DFT results

Ru-Ir-Co compound RuIrCo4 (space group C2/m) by AM05 → density of states within about 0.2 eV of the Fermi level 1.498 states/eV per atom, spin polarisation near the Fermi level -44.60 %, largest spin moment on one atom 1.848 μB